BeTe in F-43m, interstitial H; the study of a defect in HSE06 (with r2SCAN+rVV10's lattice and size correction); donor ionisation energy E_C − E_D calculated with HSE06 1.79 eV; acceptor transition level of the defect above the valence band maximum (HSE06) 0.88 eV; HSE06 energy separation between the deepest defect level and the nearest band edge 0.88 eV; formation energy of interstitial H⁺ at the valence band maximum (HSE06, relative to H2 gas) 1.55 eV